{"formula": "NaIn₂NpBr₆", "sg": "R3", "xc": "r²SCAN+rVV10", "nearest neighbours (Np–Br) [Å]": 2.87, "nearest neighbours (Na–Br) [Å]": 2.88, "nearest neighbours (In–Br) [Å]": 3.28}
{"formula": "PtGe", "sg": "P6₃/mmc", "xc": "DFT-r2SCAN", "interband ε2 (0.5 eV)": 15, "interband ε2 (0.75 eV)": 17, "interband ε2 (1 eV)": 15, "interband ε2 (1.25 eV)": 15, "interband ε2 (1.5 eV)": 19, "interband ε2 (2 eV)": 15}